Crystal & Case & Theory & Remark & Result \\
\hline
WS₂ (2H polytype, P63/mmc) containing 7.7×10²⁰ F atoms per cm³ on 2.08% of its S lattice sites & bulk layered crystal, periodic array of neutral dopants, at the undoped r2SCAN+rVV10 lattice, site symmetry m, no spin-orbit coupling & r2SCAN on r2SCAN+rVV10 geometries & not checked against measurements; another form is close in energy, and other methods may prefer it & energy of the conduction valley at 0.25 along K→H above the CBM, undoped host 0.169 eV; variation with doping of E_c − E_CBM for the valley at 0.25 of the way from K to H 0.013 eV \\
MoSe₂ (2H polytype, P63/mmc) containing 6.7×10²⁰ Tc atoms per cm³ on 4.17% of its Mo lattice sites & bulk layered crystal, periodic array of neutral dopants, at the undoped r2SCAN+rVV10 lattice, site symmetry mm2, no spin-orbit coupling & r2SCAN on r2SCAN+rVV10 geometries & not checked against measurements; another form is close in energy, and other methods may prefer it & energy of the conduction valley at 0.25 along K→H above the CBM, undoped host 0.179 eV; variation with doping of E_c − E_CBM for the valley at 0.25 of the way from K to H 0.004 eV; E_v − E_v,K (undoped host) 0.322 eV; change upon doping in how far the K valence valley lies below the VBM -0.006 eV \\